Computed values

Calculations on RbAuP [Cmce] (start: r²SCAN) with G0W0@r2SCAN yield a lowest direct r2SCAN+G0W0 bandgap of 2.01 eV and an E$_{g}$,dir − E$_{g}$ (G0W0 on r2SCAN) of 0.43 eV. Calculations on Cu₂BiYS₄ [P3m1] with PBEsol (remark: without LO-TO splitting) yield a highest-frequency Γ mode without LO–TO splitting of 342 1/cm. With PBEsol, we obtain for tetragonal AcBiTe [#139] a ΔH$_{f}$ of -1.22 eV per atom. With r2SCAN+rVV10, we obtain for rhombohedral CsPaF$_{6}$ [#148] a pressure dependence of the mean index of refraction d⟨n⟩/dP of 25.12 10⁻³ per GPa, a maximum acousto-optic figure of merit M$_{2}$ for longitudinal waves of 24.84 10⁻¹⁵ s³/kg and a maximum Brillouin figure of merit n⁷p²/(ρv) of 147 10⁻⁹ m² s/kg.